Ba<sub>2</sub>PbSnSe<sub>3</sub>S (Pm, no. 6), +2% uniaxial deformation along [001] by PET-OMat-S (machine-learned potential) => frequency of the lowest Γ-point optical mode (negative values denote imaginary frequencies) 27.53 cm^-1
Ga<sub>3</sub>AlP<sub>2</sub>As<sub>2</sub> (P3m1, no. 156), +0.8% uniaxial deformation along [1-100] by DFT-PBEsol => frequency of the lowest Γ-point optical mode (negative values denote imaginary frequencies) 49.32 cm^-1
hexagonal YSi<sub>2</sub>, +3.6% uniaxial deformation along [1-100] by hybrid DFT (HSE06) => frequency of the lowest Γ-point optical mode (negative values denote imaginary frequencies) 112.5 cm^-1
TeP<sub>2</sub>O<sub>6</sub>F<sub>2</sub> (P-3, no. 147) by HSE06+D3 => frequency of the lowest Γ-point optical mode (negative values denote imaginary frequencies) 23.47 cm^-1